Task: estimate the PBEsol result for VMn₂Si (P4/mmm) (-1.5% biaxial strain in the (001) plane).
Answer: D(E) averaged from about 0.2 eV below to about 0.2 eV above EF 0.865 states/eV per atom, mean carrier speed at the Fermi energy 2.410 10⁵ m/s, spin polarisation of the electronic states near the Fermi level -38.55 %, maximum local spin moment 0.446 μ_B, MAE (positive for easy axis) 0.012 meV atom⁻¹ and magnetocrystalline anisotropy energy density (positive for an easy axis) 0.177 MJ/m³

Q: What does PBEsol give for PdPt₅ (C2/m) (at 7.5 GPa)?
A: The D(E) averaged from about 0.2 eV below to about 0.2 eV above EF is 1.697 states/eV per atom.

Task: estimate the PBEsol result for Nb₄Al (Fmmm).
Answer: D(E) averaged from about 0.2 eV below to about 0.2 eV above EF 0.970 states/eV per atom

Q: What does LAK give for Hf₃Pt (Pm3̄n) (on the lattice of Ti3Pt)?
A: The D(E) averaged from about 0.2 eV below to about 0.2 eV above EF is 0.931 states/eV per atom.